{"compound": "Pd2Ni", "space_group": "I4/mmm, #139", "system": "(100) surface plane, 5.4 Å film", "method": "r2SCAN", "magnetic moment [μ_B/atom]": 0.56}
{"compound": "Mn13Si3", "space_group": "Pm-3m, #221", "system": "neutral vacant manganese site (site 1 of 4), 32-atom cell, Si-rich", "method": "PBEsol", "remark": "doubtful", "defect formation enthalpy ΔHf [eV]": 1.60}